When AuVHf2 in I4/mmm, tetragonal is calculated with r2SCAN, the volume per atom is 19 Å³ per atom.

We ran r2SCAN on a (010) slab of Ti3SiO in Cmcm, orthorhombic and found that its WF is 3.8 eV.